Computed values

A (11-20) slab of hexagonal tantalum digermanide [P6_222, hexagonal] (4.1 Å film) was studied in r2SCAN meta-GGA, where its work function Φ equals 4.58 eV.

Within DFT (PBEsol), Ga substituting for In (site 2 of 2) in InAl2As3 [P1] (1 in 4) is found to have a theoretical maximum gap around the Fermi energy of 0.932 eV and a theoretical ε(lowest unoccupied) − ε(highest occupied) of 0.932 eV.

A (010) slab of monoclinic Pd3MgP [P2_1/m, monoclinic] (3.9 Å film) was studied in HSE06 hybrid DFT, where its theoretical VBM–CBM gap equals 0.00 eV.

Within DFT (PBEsol), monoclinic Cu21Ir2Ag [P2/m, monoclinic] is found to have a mean atomic volume of 11.8 A^3/atom.

orthorhombic InHg2LiS4 [Pmn2_1, orthorhombic] was studied in r2SCAN meta-GGA, where its formation energy per atom equals -0.69 eV per atom.

A (110) slab of tetragonal NiRu2Hf3 [P4/mmm, tetragonal] (11.3 Å film) was studied in DFT (PBEsol), where its specific surface energy equals 2.18 J/m2.

A (10-10) slab of rhombohedral Al4AgYGe2 [R-3m, rhombohedral] (3.6 Å film) was studied in DFT (PBEsol), where its DOS within ~0.2 eV of EF equals 0.568 states/eV per atom.

cubic Cr16Mo3VNb4 [P-43m, cubic] was studied in DFT (PBEsol), where its formation energy per atom equals 0.04 eV per atom.

Within r2SCAN+D3(BJ), a 2D sheet of orthorhombic ordered SnS0.5Se1.5 [Pmn2_1, orthorhombic] (2 layers) is found to have a theoretical VBM–CBM gap of 1.03 eV.

Within DFT (PBEsol), a (11-20) slab of trigonal Al2NdGe2 [P-3m1, trigonal] (4.2 Å film) is found to have a net magnetic moment μ of 0.72 μB per atom.

The (100) surface of TiNb2 [I4/mmm] (11.4 Å film) was studied in HSE06 hybrid DFT, where its DOS within ~0.2 eV of EF equals 0.960 states/eV per atom.

Within r2SCAN+rVV10, a (010) slab of orthorhombic CoNbGe [Pnma, orthorhombic] (5.6 Å film) is found to have a DOS within ~0.2 eV of EF of 1.099 states/eV per atom.

Within rev-vdW-DF2, Ga substituting for Zn (site 1 of 2) in Au10Zn2Bi [P-1] (1 in 4) is found to have a DOS within ~0.4 eV of EF of 0.339 states/eV per atom.

Within HSE06 hybrid DFT, an Y atom occupying a La lattice site in monoclinic ScLaGeO5 [C2/c, monoclinic] (1 in 4) is found to have a lattice parameter a of 6.856 angstrom, a cell length b of 9.222 angstrom, a lattice parameter c of 7.275 angstrom, a mean dopant–neighbour distance over the 7 closest atoms of 2.433 angstrom and a ΔV/V (per-atom volumes) of -1.600 %.

In3Ga2AsSb4 [Cm] was studied in MACE-MPA-0+D3(BJ) (machine-learned potential) (remark: without LO-TO splitting), where its highest-frequency Γ mode without LO–TO splitting equals 233 cm⁻¹.

An In atom occupying a Hf lattice site (site 1 of 2) in monoclinic Hf2GeSiO8 [C2, monoclinic] (1 in 4) was studied in r2SCAN meta-GGA, where its total magnetic moment per cell equals 0.999 μ_B and its largest atomic spin magnetic moment equals 0.092 μ_B.

Within GFN1-xTB (tight binding), the neutral Pt vacancy (site 1 of 2) in trigonal Pt4HfSe10 [P-3m1, trigonal] (45-atom cell) is found to have a DOS within ~0.4 eV of EF of 0.385 states/eV per atom.

The neutral Pd vacancy (site 2 of 2) in hexagonal Pd6YCa [P-6m2, hexagonal] (24-atom cell, from the pure elements) was studied in SCAN+rVV10 (remark: doubtful: it includes the strain energy of another functional's geometry), where its defect formation enthalpy ΔHf equals 1.15 eV.

A (010) slab of monoclinic InAgMg2Se4 [Cm, monoclinic] (4.3 Å film) was studied in BLYP (remark: doubtful: it includes the strain energy of another functional's geometry), where its specific surface energy equals 0.24 J/m2.

Within DFT (PBEsol), neutral Al on the Ti site in monoclinic AlCu2Ti [P2/m, monoclinic] (36-atom cell) is found to have a DOS within ~0.4 eV of EF of 0.739 states/eV per atom.

Within rev-vdW-DF2, a (001) slab of tetragonal Ni2Ir [I4/mmm, tetragonal] (20.6 Å film) is found to have a DOS within ~0.2 eV of EF of 1.720 states/eV per atom.

Within SevenNet-0 (machine-learned potential), rhombohedral CuGeAsS [R3m, rhombohedral] is found to have a C44 of 14.77 GPa, a Poisson's ratio (Hill) of 0.360, a longitudinal wave speed cL in a polycrystal of 4.043 km s⁻¹, a transverse wave speed cT in a polycrystalline solid of 1.891 km s⁻¹ and an elastic-constant Debye temperature TD of 231.6 K.

A Ti atom occupying a Bi lattice site in cubic bismuth orthosilicate [I-43d, cubic] (1 in 8) was studied in r2SCAN meta-GGA, where its substitutional energy equals -3.13 eV.

Within HSE06 hybrid DFT, the neutral La vacancy in trigonal AuIr2La3Mg3 [P31m, trigonal] (27-atom cell) is found to have a DOS within ~0.4 eV of EF of 0.466 states/eV per atom.

Within HSE06 hybrid DFT, a (010) slab of orthorhombic ytterbium(II) bromide [Pnnm, orthorhombic] (10.2 Å film) (remark: 4f levels left out) is found to have a conduction band minimum below the vacuum level of 2.62 eV.

Within DFT (PBEsol), a S atom occupying a N lattice site in orthorhombic Zr3MgN [Pmmm, orthorhombic] (1 in 6) is found to have a substitutional energy of 1.50 eV.

Within HSE06 hybrid DFT, tetragonal RhFeSrP2 [I-4m2, tetragonal] is found to have a DOS within ~0.4 eV of EF of 0.270 states/eV per atom, a G_VRH of 59.22 GPa, a polycrystalline Young's modulus (Hill) of 147.9 GPa, a C11 of 245.0 GPa, a C12 of 71.04 GPa and a C13 of 54.16 GPa.

An In atom occupying a Sn lattice site in tetragonal Hg3SnS4 [I-42m, tetragonal] (1 in 4) was studied in DFT (PBEsol), where its substitutional energy equals -0.49 eV.

Within DFT (PBEsol), a (311) slab of L12 Pd3Fe [Pm-3m, cubic] (3.5 Å film) is found to have a net magnetic moment μ of 1.09 μB per atom.

Within WC, Co substituting for Pd (next to 3 Ag, 6 Pd and 5 Sc) in Sc3Pd4Ag [R-3m] (1 in 16) is found to have a DOS within ~0.4 eV of EF of 0.624 states/eV per atom.

Within DFT (PBEsol), a (10-10) slab of hexagonal AuYSi [P-62m, hexagonal] (6.0 Å film) is found to have a specific surface energy of 1.72 J/m2.

A Nb atom occupying a Si lattice site in magnesium metasilicate post-perovskite (1 in 12) was studied in r2SCAN meta-GGA (remark: doubtful: two programs disagree under PBEsol), where its largest atomic spin magnetic moment equals 0.506 μ_B.